DFT results

| formula | method | remark | Allen-Feldman thermal conductivity at 300 K [W m-1 K-1] | heat diffusivity at 300 K [mm²/s] |
|---|---|---|---|---|
| amorphous 67SiO2–13.6Al2O3–19.3BaO (mol%) | r2SCAN+rVV10 | a learned potential made the glass; this method failed its lab check; its conductivities tend to be low | 0.752 | 0.418 |